First-principles data

compound & space group & system & functional & remark & result \\
\hline
Ba2ZnWO6 & Fm-3m & +1.2% biaxial strain in the (110) plane & PET-OMAD-S (machine-learned potential) & - & energy relative to the unstrained structure 2.892 meV per atom; mean in-plane stress σ$_{∥}$ (positive = tensile) 2.852 GPa \\
wurtzite BeS & - & +1% equibiaxial strain in (0001) & GGA-PBEsol & - & energy relative to the unstrained structure 1.939 meV per atom; mean in-plane stress σ$_{∥}$ (positive = tensile) 2.247 GPa \\
In$_{2}$AlBAs$_{4}$ & No. 38 & +0.75% equibiaxial strain in (001) & r²SCAN & - & energy relative to the unstrained structure 0.863 meV per atom; mean in-plane stress σ$_{∥}$ (positive = tensile) 0.794 GPa \\
chalcopyrite AgGaSe$_{2}$ & - & uniaxially strained by +2.4% along [110] & optB86b-vdW & - & energy relative to the unstrained structure 2.079 meV per atom; stress along the uniaxial loading direction (positive for tension) 1.117 GPa \\
Rb$_{2}$KTeH & No. 123 & uniaxially strained by +1% along [100] & r2SCAN+D3(BJ)-ATM & - & energy relative to the unstrained structure 0.358 meV per atom; stress along the uniaxial loading direction (positive for tension) 0.345 GPa \\
ordered Cd$_{0.625}$Hg$_{0.375}$S & No. 156 & -1% equibiaxial strain in (0001) & r2SCAN+D3(BJ)-ATM+SOC & - & energy relative to the unstrained structure 1.477 meV per atom; mean in-plane stress σ$_{∥}$ (positive = tensile) -0.940 GPa \\
TiZrSnS$_{6}$ & No. 8 & -1.6% equibiaxial strain in (001) & r2SCAN+D3(BJ) & - & energy relative to the unstrained structure 3.444 meV per atom; mean in-plane stress σ$_{∥}$ (positive = tensile) -1.618 GPa \\
montroydite (HgO) & - & +3.38% shear, axes [100] and [001] & r2SCAN+D3(BJ) & - & energy relative to the unstrained structure 0.650 meV per atom; tangential stress 0.380 GPa \\
LiZrRhSn & F-43m & -2.25% biaxial strain in the (001) plane & DFT-LDA & - & energy relative to the unstrained structure 10.89 meV per atom; mean in-plane stress σ$_{∥}$ (positive = tensile) -4.864 GPa \\
B2 KH & - & +2.4% biaxial (001) strain at constant perpendicular cell length & PBE0 & - & energy relative to the unstrained structure 3.592 meV per atom; mean in-plane stress σ$_{∥}$ (positive = tensile) 1.175 GPa \\
Au$_{2}$SbAsS$_{4}$ & No. 1 & -2% equibiaxial strain in (010) & r²SCAN & - & energy relative to the unstrained structure 1.870 meV per atom; mean in-plane stress σ$_{∥}$ (positive = tensile) -0.588 GPa \\
Ta6Te3S & Amm2 & -3% uniaxial strain along [010] & rVV10 & doubtful & energy relative to the unstrained structure 12.47 meV per atom \\
M'-YTaO4 & P2/c & -2% biaxial strain in the (100) plane & r²SCAN & - & energy relative to the unstrained structure 9.087 meV per atom; mean in-plane stress σ$_{∥}$ (positive = tensile) -6.105 GPa \\
SnSTe & No. 24 & uniaxially strained by -3% along [100] & SevenNet-l3i5+D3(BJ) (machine-learned potential) & doubtful: it relaxed to a cell whose proportions differ from the given one's by over 8% & energy relative to the unstrained structure 1.487 meV per atom; stress along the uniaxial loading direction (positive for tension) -0.449 GPa \\
Hg$_{4}$Zn$_{3}$Se$_{2}$Te$_{5}$ & No. 160 & +2.4% equibiaxial strain in (11-20) & DFT-LDA & - & energy relative to the unstrained structure 8.619 meV per atom; mean in-plane stress σ$_{∥}$ (positive = tensile) 1.979 GPa \\
Al$_{2}$InGa$_{2}$As$_{5}$ & No. 8 & +2.4% biaxial (010) strain at constant perpendicular cell length & GGA-PBEsol & - & energy relative to the unstrained structure 13.24 meV per atom; mean in-plane stress σ$_{∥}$ (positive = tensile) 3.536 GPa \\
Ag$_{2}$PbO$_{2}$ & No. 15 & +2.4% equibiaxial strain in (010) & r2SCAN+rVV10 & - & energy relative to the unstrained structure 5.548 meV per atom; mean in-plane stress σ$_{∥}$ (positive = tensile) 2.151 GPa \\
ordered Hg$_{0.75}$Zn$_{0.25}$Se & No. 160 & +2% equibiaxial strain in (11-20) & SG4 & - & energy relative to the unstrained structure 5.243 meV per atom; mean in-plane stress σ$_{∥}$ (positive = tensile) 1.592 GPa \\
HfMoSi$_{2}$C$_{4}$ & No. 156 & +2% equibiaxial strain in (0001) & r2SCAN+SOC & - & energy relative to the unstrained structure 12.12 meV per atom; mean in-plane stress σ$_{∥}$ (positive = tensile) 7.576 GPa \\
LiSc2TaO6 & R3 & +2.25% biaxial strain in the (0001) plane, other dimensions held & r2SCAN+D3(BJ) & - & energy relative to the unstrained structure 12.64 meV per atom; mean in-plane stress σ$_{∥}$ (positive = tensile) 7.574 GPa \\
pyrite-type PtSb$_{2}$ & - & -0.75% equibiaxial strain in (001) & SevenNet-0 (machine-learned potential) & - & energy relative to the unstrained structure 0.919 meV per atom; mean in-plane stress σ$_{∥}$ (positive = tensile) -0.842 GPa \\
LiCuGa$_{2}$Se$_{2}$S$_{2}$ & No. 5 & +2.4% biaxial (010) strain at constant perpendicular cell length & GGA-PBEsol & - & energy relative to the unstrained structure 8.831 meV per atom; mean in-plane stress σ$_{∥}$ (positive = tensile) 2.742 GPa \\
TiFe$_{2}$Co$_{2}$Au & No. 44 & +2% biaxial (001) strain at constant perpendicular cell length & EAM (force field) & - & energy relative to the unstrained structure 12.83 meV per atom; mean in-plane stress σ$_{∥}$ (positive = tensile) 7.402 GPa \\
dehydroxylated pyrophyllite (Al2Si4O11) & P-1 & +1.5% biaxial strain in the (001) plane & SevenNet-0+D3(BJ) (machine-learned potential) & - & energy relative to the unstrained structure 5.178 meV per atom; mean in-plane stress σ$_{∥}$ (positive = tensile) 4.312 GPa \\